{"formula": "amorphous In-Ga-Zn oxide (In:Ga:Zn = 1:1:2)", "case": "O atom (bonded to 1 Ga and 2 Zn; 3.18 Å from the defect) at an O vacancy (charge 0; the missing O was bonded to 2 Ga and 1 Zn; nearest metals Zn at 1.5 Å, Ga at 1.8 Å, Ga at 2.1 Å, Zn at 3.1 Å and Zn at 3.3 Å)", "xc": "HSE06 on r2SCAN geometries", "remark": "such values missed their lab check; a learned potential made the glass; includes a lasting rearrangement of the glass", "C_Q(¹⁷O) [MHz]": 4.94}
{"formula": "a-GaZnO (Ga:Zn = 1:1)", "case": "O atom (bonded to 1 Ga and 2 Zn; 3.22 Å from the defect) at an O vacancy (charge +2; the missing O was bonded to 2 Ga and 1 Zn; nearest metals Ga at 1.8 Å, Zn at 2.5 Å, Ga at 2.6 Å, Ga at 2.7 Å and Ga at 3.4 Å)", "xc": "LAK on r2SCAN geometries", "remark": "such values missed their lab check; a learned potential made the glass; includes a lasting rearrangement of the glass", "C_Q(¹⁷O) [MHz]": 4.79}
{"formula": "a-InGaO (In:Ga = 3:1)", "case": "O atom (bonded to 3 In and 1 Ga at 1.90 to 2.39 Å), defect-free, melt-quenched sample 8", "xc": "HSE06 on r2SCAN geometries", "remark": "such values missed their lab check; a learned potential made the glass", "C_Q(¹⁷O) [MHz]": 2.58}
{"formula": "amorphous Ga-Zn oxide (Ga:Zn = 5:1)", "case": "O atom (bonded to 2 Ga and 1 Zn at 1.85 to 1.89 Å), defect-free, quenched sample 8", "xc": "r2SCAN", "remark": "such values missed their lab check; a learned potential made the glass", "C_Q(¹⁷O) [MHz]": 6.20, "quadrupole asymmetry parameter η": 0.36}
{"formula": "a-InGaO (In:Ga = 1:5)", "case": "O atom (bonded to 3 Ga; 3.23 Å from the defect) at an O vacancy (charge +2; the missing O was bonded to 3 Ga; nearest metals Ga at 2.1 Å, Ga at 2.5 Å, Ga at 2.8 Å, Ga at 3.1 Å and Ga at 3.2 Å)", "xc": "r2SCAN", "remark": "such values missed their lab check; a learned potential made the glass", "C_Q(¹⁷O) [MHz]": 5.01, "quadrupole asymmetry parameter η": 0.38}
{"formula": "amorphous In-Zn oxide (In:Zn = 1:3)", "case": "O atom (bonded to 2 In and 2 Zn; 2.80 Å from the defect) at an O vacancy with one H 3.5 Å away (charge -1; as H on metal; the missing O was bonded to 1 In and 3 Zn; the metals nearest to the vacant site are Zn at 1.5 Å, Zn at 2.0 Å, Zn at 2.1 Å, In at 2.1 Å and In at 3.5 Å)", "xc": "LAK on r2SCAN geometries", "remark": "such values missed their lab check; a learned potential made the glass; it may ionize in a larger cell; metals trap two of the electrons, and in HSE06 such forms are almost never as stable as charge +1", "C_Q(¹⁷O) [MHz]": 3.79}
{"formula": "a-GaZnO (Ga:Zn = 1:2)", "case": "O atom (bonded to 2 Ga and 2 Zn; 3.94 Å from the defect) at interstitial H (charge +1; as a hydroxyl; nearest metals Ga at 2.3 Å, Zn at 2.4 Å, Ga at 2.4 Å, Ga at 2.6 Å and Zn at 2.7 Å)", "xc": "LAK on r2SCAN geometries", "remark": "such values missed their lab check; a learned potential made the glass", "C_Q(¹⁷O) [MHz]": -2.36}
{"formula": "a-InGaO (In:Ga = 1:2)", "case": "O atom (bonded to 2 In and 1 Ga; 3.94 Å from the defect) at interstitial H (charge +1; as a hydroxyl; nearest metals In at 2.5 Å, In at 2.5 Å, In at 2.7 Å, Ga at 2.7 Å and Ga at 2.7 Å)", "xc": "LAK on r2SCAN geometries", "remark": "such values missed their lab check; a learned potential made the glass", "C_Q(¹⁷O) [MHz]": 3.54}
{"formula": "amorphous mixed oxide of indium, gallium and zinc in the atomic proportions 2:1:3", "case": "O atom (bonded to 3 In at 2.09 to 2.14 Å), defect-free, melt-quenched sample 6", "xc": "HSE06 on r2SCAN geometries", "remark": "such values missed their lab check; a learned potential made the glass", "C_Q(¹⁷O) [MHz]": 5.53}
{"formula": "amorphous In-Ga-Zn oxide (In:Ga:Zn = 3:1:1)", "case": "O atom (bonded to 2 In and 1 Zn; 3.29 Å from the defect) at an O vacancy with one H 3.9 Å away (charge +1; as H on metal; the missing O was bonded to 1 In and 3 Zn; the metals nearest to the vacant site are Zn at 2.0 Å, Zn at 2.1 Å, Zn at 2.4 Å, In at 2.5 Å and In at 3.0 Å)", "xc": "LAK on r2SCAN geometries", "remark": "such values missed their lab check; a learned potential made the glass", "C_Q(¹⁷O) [MHz]": 3.20}
{"formula": "amorphous Ga-Zn oxide (Ga:Zn = 2:1)", "case": "O atom (bonded to 2 Ga and 1 Zn; 3.64 Å from the defect) at an O vacancy (charge +2; the missing O was bonded to 2 Ga and 1 Zn; nearest metals Zn at 1.9 Å, Ga at 1.9 Å, Ga at 3.0 Å, Zn at 3.3 Å and Ga at 3.5 Å)", "xc": "r2SCAN", "remark": "such values missed their lab check; a learned potential made the glass", "C_Q(¹⁷O) [MHz]": 5.18, "quadrupole asymmetry parameter η": 0.89}
{"formula": "amorphous mixed oxide of indium, gallium and zinc in the atomic proportions 3:2:1", "case": "O atom (bonded to 3 In at 2.08 to 2.21 Å), defect-free, melt-quenched sample 4", "xc": "HSE06 on r2SCAN geometries", "remark": "such values missed their lab check; a learned potential made the glass", "C_Q(¹⁷O) [MHz]": 5.75}
{"formula": "a-GaZnO (Ga:Zn = 1:5)", "case": "O atom (bonded to 1 Ga and 2 Zn; 3.84 Å from the defect) at an O vacancy holding two H (charge +2; as one H on metal and a hydroxyl; the missing O was bonded to 2 Ga and 1 Zn; nearest metals Ga at 1.7 Å, Zn at 2.0 Å, Ga at 2.9 Å, Zn at 3.0 Å and Ga at 3.3 Å)", "xc": "r2SCAN", "remark": "such values missed their lab check; a learned potential made the glass", "C_Q(¹⁷O) [MHz]": 4.84, "quadrupole asymmetry parameter η": 0.19}
{"formula": "amorphous mixed oxide of indium, gallium and zinc in the atomic proportions 10:1:1", "case": "O atom (bonded to 3 In and 1 Zn; 3.13 Å from the defect) at interstitial H (charge -1; as H on metal; nearest metals In at 1.8 Å, Zn at 2.2 Å, In at 2.8 Å, In at 3.2 Å and In at 3.2 Å)", "xc": "LAK on r2SCAN geometries", "remark": "such values missed their lab check; a learned potential made the glass; usually not the lowest form at this charge; includes a lasting rearrangement of the glass", "C_Q(¹⁷O) [MHz]": 2.58}
{"formula": "amorphous mixed oxide of indium, gallium and zinc in the atomic proportions 2:3:1", "case": "O atom (bonded to 3 Ga at 1.82 to 1.91 Å), defect-free, melt-quenched sample 6", "xc": "r2SCAN", "remark": "such values missed their lab check; a learned potential made the glass", "C_Q(¹⁷O) [MHz]": 5.10, "quadrupole asymmetry parameter η": 0.38}
{"formula": "amorphous In-Ga-Zn oxide (In:Ga:Zn = 1:3:6)", "case": "O atom (bonded to 1 Ga and 3 Zn; 2.76 Å from the defect) at an O vacancy holding one H (charge -1; as H on metal; the missing O was bonded to 1 In, 1 Ga and 2 Zn; nearest metals Zn at 1.6 Å, Zn at 1.8 Å, Ga at 2.2 Å, In at 2.3 Å and Zn at 2.6 Å)", "xc": "HSE06 on r2SCAN geometries", "remark": "such values missed their lab check; a learned potential made the glass; it may ionize in a larger cell; metals trap two of the electrons, and in HSE06 such forms are almost never as stable as charge +1", "C_Q(¹⁷O) [MHz]": -3.32}